First-principles data

With r2SCAN+rVV10, we obtain for LaY₂Bi₂ (space group P4/mbm, tetragonal) a DOS at the Fermi level of 0.38 per eV per atom.
With r2SCAN, we obtain for TbFe2Si2 (space group I4/mmm) an elastic stiffness constant C11 of 194 GPa, an elastic stiffness constant C12 of 110 GPa, an elastic stiffness constant C13 of 81.9 GPa, an elastic stiffness constant C33 of 246 GPa, an elastic stiffness constant C44 of 78.0 GPa and an elastic stiffness constant C66 of 102 GPa.
Calculations on RuAl₁₄ (space group P4₂/mnm, tetragonal) with r2SCAN yield an unscreened Drude ħω_p of 4.51 eV, a lowest plasmon frequency of 16.82 eV, a negative of the ratio of the real to the imaginary part of the permittivity at 633 nm of 0.97, a solar absorptivity of the opaque material of 19 %, a daylight transmission at 10 nm thickness of 9 % and an energy width ΔE of the hyperbolic window of 0.00 eV.
Calculations on CsC₈ (space group P6₂22, hexagonal) with r2SCAN yield a volume per atom of 14.1 Å3/atom.